Crystal  System  Functional  Remark  Etch product desorption energy [eV]
GaF3(01-12) at its fivefold site  reaction Ga(NMe3)* + 3 F* → Ga vacancy + GaF3(NMe3)(g) at a top Ga atom (originally bonded to 5 F), 2.01 nm² cell  rev-vdW-DF2//r2SCAN+rVV10  not checked against measurements  3.73
β-ZrF4(100) with one added ZrF4 unit  reaction ZrH3* + F* → ZrH3F(g) at the added Zr atom (originally bonded to 6 F), 1.54 nm² cell  HSE06-D3(BJ)//r2SCAN+rVV10  not checked against measurements  2.65